| crystal | system | theory | theoretical E_g [eV] |
|---|---|---|---|
| GaIn₅Se₆ | isolated sheet | DFT (LDA) | 1.67 |